Simulation summary

N(CH3)4⁺-assisted Ge–Si cleavage by aqueous OH⁻ in the GeH(OH)2-SiH3 model of SiGe, 3 extra explicit H2O, [preassociated etchant] = 1 M, associative mechanism; r2SCAN-D4/SMD//B3LYP-D4 (remark: this method missed its lab check); free energy of the product complex with respect to the isolated reactants at 25 °C -25.2 kJ/mol
aqueous-phase reaction of OH⁻ and N(CH3)4⁺ with the silicon cluster model Si(SiH3)3-SiH3 that breaks the Si–Si bond, 3 extra explicit H2O, [preassociated etchant] = 1 M, associative mechanism; PBE0-D3(BJ)/SMD//B3LYP-D4 (remark: this method missed its lab check); free energy of the product complex with respect to the isolated reactants at 25 °C -31.2 kJ/mol
the aqueous cleavage of the Hf-O bond of Hf(OH)3-OTi(OH)3 (a cluster model of doped or mixed HfO2) by HF with H3O⁺, 3 further explicit waters, etchant at 1 mol/L, its parts already together, a path on which the metal first binds the new group; ωB97M-V/SMD//B3LYP-D4 (remark: this method missed its lab check; includes the metal's uptake of water; the metal may hold too few waters; forms with a further bridge, which can be much lower, were left out); free energy of the product complex with respect to the isolated reactants at 25 °C -113.9 kJ/mol
HF2⁻ attack on an Al(OH)F(H2O)-OAl(OH)2(H2O) cluster representing Al2O3 with Al–O bond rupture in aqueous medium, 3 added explicit waters, c(etchant) = 1 mol/L, via initial addition of the new group to the metal; r2SCAN-D4/SMD//B3LYP-D4 (remark: this method missed its lab check; includes the metal's uptake of water; the metal may hold too few waters; forms with a further bridge, which can be much lower, were left out); free energy of the product complex with respect to the isolated reactants at 25 °C -85.7 kJ/mol
aqueous hydrolysis of the silicon model compound Si(OH)3-SiF3 at the Si-Si bond, 3 additional explicit water molecules, pure water, associative mechanism; ωB97M-V/C-PCM//B3LYP-D4 (remark: this method missed its lab check); free energy of the product complex with respect to the isolated reactants at 25 °C -112.3 kJ/mol
aqueous-phase reaction SiF3-SiF3 + HF2⁻ (Si–Si cleavage, Si cluster model), 1 M etchant, 3 more waters treated explicitly, associative channel; ωB97M-V/SMD//B3LYP-D4 (remark: this method missed its lab check); free energy of the product complex with respect to the isolated reactants at 25 °C -201.0 kJ/mol
the aqueous cleavage of the In-O bond of In(OH)F(H2O)-OIn(OH)2(H2O) (a cluster model of In2O3) by HF2⁻, 3 further explicit waters, etchant at 1 mol/L, a path on which the metal first binds the new group; ωB97M-V/C-PCM//B3LYP-D4 (remark: this method missed its lab check; includes the metal's uptake of water; the metal may hold too few waters; forms with a further bridge, which can be much lower, were left out); free energy of the product complex with respect to the isolated reactants at 25 °C -100.8 kJ/mol
the aqueous cleavage of the Sn-O bond of Sn(OH)3-OSn(OH)3 (a cluster model of SnO2) by HF, 1 further explicit water, etchant at 1 mol/L, a path on which the metal first binds the new group; r2SCAN-D4/SMD//B3LYP-D4 (remark: this method missed its lab check; includes the metal's uptake of water; the metal may hold too few waters; forms with a further bridge, which can be much lower, were left out); free energy of the product complex with respect to the isolated reactants at 25 °C -41.8 kJ/mol
Si–N bond-breaking reaction of Si(OH)2F-NHSiH3 (a cluster representing silicon nitride) with F⁻ and NH4⁺ in water, 3 extra explicit H2O, [preassociated etchant] = 1 M, associative mechanism; ωB97M-V/SMD//B3LYP-D4 (remark: this method missed its lab check); free energy of the product complex with respect to the isolated reactants at 25 °C -26.3 kJ/mol
aqueous cleavage of the Ge-O bond of Ge(OH)3-OSiH3 (a cluster model of SiGe's oxide) by oxalic acid, 1 M etchant, 3 more waters treated explicitly, associative channel; r2SCAN-D4/SMD//B3LYP-D4 (remark: this method missed its lab check); free energy of the product complex with respect to the isolated reactants at 25 °C 9.0 kJ/mol
the aqueous cleavage of the Si-N bond of Si(NH2)3-NH2 (a cluster model of silicon nitride) by acid hydrolysis with H3O⁺, 4 further explicit waters, etchant at 1 mol/L, associative path; r2SCAN-D4/SMD//B3LYP-D4 (remark: this method missed its lab check); free energy of the product complex with respect to the isolated reactants at 25 °C -143.6 kJ/mol
the aqueous cleavage of the Si-O bond of Si(OSiH3)2(OH)-OSiH3 (a cluster model of SiO2) by H3PO4 with H3O⁺, 3 further explicit waters, etchant at 1 mol/L, its parts already together, associative path; ωB97M-V/SMD//B3LYP-D4 (remark: this method missed its lab check); free energy of the product complex with respect to the isolated reactants at 25 °C 41.2 kJ/mol